First-principles data

Compound & Symmetry & System & Functional & Remark & Isotropic hyperfine parameter a for ⁴⁷Ti [MHz] \\
\hline
polar orthorhombic HfO$_2$ & Pca2$_1$, no. 29 & Ti at the Hf position, charge +2, spin 1, about C1 symmetry, nucleus: Ti with 7 O at 1.91 to 2.25 Å, part of the defect, 2.25 Å from the atom with the most spin & PBEsol on HSE06 geometries & transition-metal guests' couplings missed their lab check; a lower, rearranged state exists; much of the isotropic part may be the PAW potential's error; the electron may be partly the host's own; the orbital term is left out, and may be large & 2.56 \\